DFT results

tetragonal Ba4As2O(001) with a hexagonal Ru7B3(10-10) overlayer by r2SCAN+rVV10 with HSE06 band edges (remark: this method failed a lab check: a barrier's change between two metals on one substrate) → electron barrier height 0.0809 eV, hole barrier height 1.05 eV
R-3m LiRhO2(10-14) on F-43m NbFeSb(100) by r2SCAN+rVV10 with HSE06 band edges → Ev(film) - Ev(substrate) -0.341 eV, Ec(film) - Ec(substrate) 1.79 eV
(La,Sr)Ox-inserted amorphous SiO2/HfO2 (inserted cations: 75% La, 25% Sr) by DFT-r2SCAN (remark: a learned potential made the glass) → ΔVt -0.816 V, increase in stack thickness 2.83 angstrom, energy per cation with respect to the bulk crystalline oxide -0.701 eV
layered LiNbO2(0001) with a rhombohedral Sb(0001) overlayer by r2SCAN+rVV10 with HSE06 band edges (remark: this method failed a lab check: a barrier's change between two metals on one substrate) → electron barrier height 2.18 eV, hole barrier height 0.181 eV
film of orthorhombic YCuS2(001) on cubic GaAs(111)A, coincidence cell 3 by r2SCAN+rVV10 with HSE06 band edges → Ev(film) - Ev(substrate) -1.90 eV, Ec(film) - Ec(substrate) -0.553 eV
film of cubic LaAlO3(110) on cubic HfPdSn(110), coincidence cell 2 by r2SCAN+rVV10 with HSE06 band edges → Ev(film) - Ev(substrate) -4.11 eV, Ec(film) - Ec(substrate) 0.182 eV
TiAl(101) on HfO2(210) (polar orthorhombic hafnia structure) by r2SCAN+rVV10 with HSE06 band edges → electron barrier height 1.81 eV
hexagonal HfB2(11-20) deposited on fcc Ni(100), coincidence cell 3 by r2SCAN+rVV10 → work of separation (WoS) 4.86 J m-2, shortest interfacial contact distance 2.04 angstrom, contact potential difference V_CPD -0.808 eV
cubic Sc3InN(110) deposited on hexagonal CaP(10-10) by r2SCAN+rVV10 → shortest interfacial contact distance 2.49 angstrom, interfacial dipole 0.0345 eV
BiGaO3/KNbO3 on KTaO3(001) by a dielectric-dependent hybrid + spin-orbit coupling (remark: this method failed a lab check: barrier for electrons) → Ec(second layer) - Ec(first layer) -0.693 eV
monoclinic SrSiO3(10-1) deposited on rhombohedral Bi2Te2Se(0001) by r2SCAN+rVV10 → work of separation (WoS) 0.276 J m-2, shortest interfacial contact distance 2.97 angstrom, interfacial dipole 0.122 eV
SrO(001) (rock salt type)–Pd(111) interface by r2SCAN+rVV10 (remark: this method failed a lab check: a work of adhesion's change between two substrates) → interfacial cleavage energy 1.13 J m-2, work of adhesion (lesser of the work of separation and twice the metal surface energy) 1.13 J m-2, contact angle θ 114 deg